Simulation summary

When a two-dimensional crystal of V₂SSe₃ (on the lattice of W2SSe3) is calculated with PW91, the net magnetization is 0.3 μ_B/atom.

We ran SevenNet-l3i5 (machine-learned potential) on silicon carbide (SiC) in R-3m (+0.8% uniaxial strain along [11-20]) and found that its strain energy is 0.641 meV atom⁻¹ and its axial stress under uniaxial loading (tensile positive) is 2.282 GPa.

When a two-dimensional crystal of cadmium bromide (CdBr₂) (on the lattice of CdCl2) is calculated with rSCAN, the electron affinity is 3.4 eV.

When Ge₂ZrTiO₆ in Fm-3m is calculated with PBE (remark: without LO-TO splitting), the highest optical phonon frequency at Γ is 857 1/cm.